| Formula | Symmetry | Case | Theory | Remark | Result |
|---|---|---|---|---|---|
| CdIn2SiAs4 | I-42m | electrons | r2SCAN + spin-orbit coupling | The undoped crystal's own electrons and holes change the coefficient by 10 μV/K or more up to 10¹⁸ per cm³ at 900 K, and the second set's often at heavier doping and lower temperature too. Those values hang on the gap, and on giving electrons and holes the same relaxation time. r2SCAN usually makes a gap too narrow. HSE06 gives these bands a gap of 0.94 eV | thermoelectric power at 600 K and a carrier density of 1e+18 cm⁻³ -220 uV/K; thermoelectric power at 600 K and a carrier density of 1e+19 cm⁻³ -84 uV/K |
| In5As3Se3 | Pmm2 | electrons | r2SCAN + spin-orbit coupling | The undoped crystal's own electrons and holes change the coefficient by 10 μV/K or more up to 10¹⁸ per cm³ at 600 K and up to 10¹⁸ at 900 K, and the second set's often at heavier doping and lower temperature too. Those values hang on the gap, and on giving electrons and holes the same relaxation time. r2SCAN usually makes a gap too narrow. HSE06 gives these bands a gap of 0.85 eV | thermoelectric power at 600 K and a carrier density of 1e+18 cm⁻³ -261 uV/K; thermoelectric power at 600 K and a carrier density of 1e+19 cm⁻³ -113 uV/K |
| Cu<sub>3</sub>NbTe<sub>3</sub>Se | R3m | p-type transport | HSE06 + spin-orbit coupling | - | thermoelectric power at 600 K and a carrier density of 1e+18 cm⁻³ 477 uV/K; thermoelectric power at 600 K and a carrier density of 1e+19 cm⁻³ 283 uV/K; thermoelectric power at 600 K and a carrier density of 1e+20 cm⁻³ 126 uV/K; thermoelectric power at 600 K and a carrier density of 1e+21 cm⁻³ 72 uV/K |
| kesterite Ag2ZnGeS4 | - | p-type carriers | HSE06 + spin-orbit coupling | - | thermoelectric power at 600 K and a carrier density of 1e+18 cm⁻³ 722 uV/K; thermoelectric power at 600 K and a carrier density of 1e+19 cm⁻³ 524 uV/K; thermoelectric power at 600 K and a carrier density of 1e+20 cm⁻³ 331 uV/K; thermoelectric power at 600 K and a carrier density of 1e+21 cm⁻³ 159 uV/K |
| gallium(II) sulfide | P-6m2 | n-type carriers | r2SCAN + spin-orbit coupling | - | thermoelectric power at 600 K and a carrier density of 1e+18 cm⁻³ -674 uV/K; thermoelectric power at 600 K and a carrier density of 1e+19 cm⁻³ -476 uV/K; thermoelectric power at 600 K and a carrier density of 1e+20 cm⁻³ -279 uV/K; thermoelectric power at 600 K and a carrier density of 1e+21 cm⁻³ -97 uV/K |
| BiScS<sub>3</sub> | P2<sub>1</sub>/m | n-type carriers | r2SCAN + spin-orbit coupling | The undoped crystal's own electrons and holes change the coefficient by 10 μV/K or more up to 10¹⁸ per cm³ at 900 K, and the second set's often at heavier doping and lower temperature too. Those values hang on the gap, and on giving electrons and holes the same relaxation time. r2SCAN usually makes a gap too narrow. HSE06 gives these bands a gap of 1.39 eV | thermoelectric power at 600 K and a carrier density of 1e+18 cm⁻³ -614 uV/K; thermoelectric power at 600 K and a carrier density of 1e+19 cm⁻³ -416 uV/K; thermoelectric power at 600 K and a carrier density of 1e+20 cm⁻³ -220 uV/K; thermoelectric power at 600 K and a carrier density of 1e+21 cm⁻³ -41 uV/K |
| LaCoAl<sub>4</sub> | Pmma | p-type transport | r2SCAN + spin-orbit coupling | The undoped crystal's own electrons and holes change the coefficient by 10 μV/K or more up to 10²⁰ per cm³ at 300 K, up to 10²¹ at 600 K and up to 10²¹ at 900 K, and the second set's often at heavier doping and lower temperature too. Those values, of which some even have their sign reversed, hang on the overlap, and on giving electrons and holes the same relaxation time. HSE06 gives these bands no gap | thermoelectric power at 600 K and a carrier density of 1e+18 cm⁻³ -9 uV/K; thermoelectric power at 600 K and a carrier density of 1e+19 cm⁻³ -9 uV/K; thermoelectric power at 600 K and a carrier density of 1e+20 cm⁻³ -6 uV/K; thermoelectric power at 600 K and a carrier density of 1e+21 cm⁻³ 21 uV/K |
| ZnGaPS | R3m | n-type carriers | r2SCAN + spin-orbit coupling | - | thermoelectric power at 600 K and a carrier density of 1e+18 cm⁻³ -569 uV/K; thermoelectric power at 600 K and a carrier density of 1e+19 cm⁻³ -373 uV/K; thermoelectric power at 600 K and a carrier density of 1e+20 cm⁻³ -192 uV/K; thermoelectric power at 600 K and a carrier density of 1e+21 cm⁻³ -84 uV/K |